First-principles data

According to scalar-relativistic Hartree-Fock, a two-atom system of uncharged Al and Co in free space (lowest electronic state found, relative to the separate atoms) (remark: not checked against measurements) has an E_int at R = 1.6 Å of 6.701 eV, an E_int at R = 1.8 Å of 3.592 eV and an E_int at R = 2 Å of 2.097 eV.
According to scalar-relativistic r2SCAN, a two-atom system of uncharged Ru and La in free space (lowest electronic state found, relative to the separate atoms) (remark: not checked against measurements) has an E_int at R = 0.35 Å of 9111.0 eV, an E_int at R = 0.4 Å of 6300.4 eV, an E_int at R = 0.45 Å of 4540.1 eV, an E_int at R = 0.5 Å of 3351.3 eV, an E_int at R = 0.6 Å of 1880.0 eV and an E_int at R = 0.7 Å of 1080.7 eV.
According to scalar-relativistic MP2, an isolated pair of neutral Mn and Cs atoms (lowest electronic state found, relative to the separate atoms) (remark: not checked against measurements; less sure, as one determinant describes the pair poorly; far from CCSD(T), as second order isn't enough) has an E_int at R = 1.6 Å of 13.55 eV.
At the scalar-relativistic CCSD(T) level, an isolated system of two neutral magnesium atoms (lowest electronic state found, relative to the separate atoms) (remark: not checked against measurements) shows an E_int at R = 2.4 Å of 1.132 eV, an E_int at R = 2.6 Å of 0.616 eV, an E_int at R = 2.8 Å of 0.316 eV, an E_int at R = 3 Å of 0.148 eV and an E_int at R = 3.25 Å of 0.041 eV.
At the scalar-relativistic MP2 level, an isolated pair of neutral Zn and As atoms (lowest electronic state found, relative to the separate atoms) (remark: not checked against measurements) shows an E_int at R = 1.8 Å of 2.372 eV, an E_int at R = 2 Å of 0.963 eV, an E_int at R = 2.2 Å of 0.230 eV and an E_int at R = 2.4 Å of -0.015 eV.
At the scalar-relativistic ωB97M-V level, a two-atom system of uncharged Ni and Hf in free space (lowest electronic state found, relative to the separate atoms) (remark: not checked against measurements) shows an E_int at R = 0.3 Å of 10958.1 eV, an E_int at R = 0.35 Å of 7228.3 eV, an E_int at R = 0.4 Å of 4860.2 eV, an E_int at R = 0.45 Å of 3373.7 eV, an E_int at R = 0.5 Å of 2408.9 eV and an E_int at R = 0.6 Å of 1289.2 eV.
According to scalar-relativistic MP2, a two-atom system of uncharged Nb and Ir in free space (lowest electronic state found, relative to the separate atoms) (remark: not checked against measurements; lacks spin-orbit coupling, which matters here; less sure, as one determinant describes the pair poorly; far from CCSD(T), as second order isn't enough) has an E_int at R = 2 Å of -8.174 eV.
At the scalar-relativistic MP2 level, a two-atom system of uncharged Nb and In in free space (lowest electronic state found, relative to the separate atoms) (remark: not checked against measurements) shows an E_int at R = 0.4 Å of 5539.0 eV, an E_int at R = 0.45 Å of 3940.2 eV, an E_int at R = 0.5 Å of 2904.1 eV, an E_int at R = 0.6 Å of 1674.9 eV, an E_int at R = 0.7 Å of 989.0 eV and an E_int at R = 0.8 Å of 583.3 eV.